[r2SCAN+D3(BJ)] ordered Cs₀.₅Rb₀.₂₅K₀.₂₅H (space group Cmmm, orthorhombic): formation energy = -0.27 eV/atom
[DFT (PBEsol)] Ni2TiAl (space group Fm-3m): formation energy = -0.64 eV/atom